{"compound": "Hf2SSe2Te", "space_group": "P3m1", "system": "at 2 GPa", "method": "r²SCAN+rVV10", "density of states within about 0.2 eV of the Fermi level [states/eV per atom]": 0.177}
{"compound": "WC-type MoN", "system": "+1% uniaxial strain along [1-100]", "method": "GGA-PBE", "density of states within about 0.2 eV of the Fermi level [states/eV per atom]": 0.563, "mean Fermi velocity [10⁵ m/s]": 6.073, "energy relative to the unstrained cell [meV/atom]": 1.580, "uniaxial stress, positive in tension [GPa]": 5.080}
{"compound": "rhombohedral ordered K0.5Li0.5BiO3", "space_group": "#160", "system": "on the lattice of KLiNb2O6", "method": "r²SCAN", "density of states within about 0.2 eV of the Fermi level [states/eV per atom]": 1.008}
{"compound": "orthorhombic ordered W0.5Mo0.5Si2", "space_group": "#65", "method": "LAK", "remark": "doubtful", "density of states within about 0.2 eV of the Fermi level [states/eV per atom]": 0.064}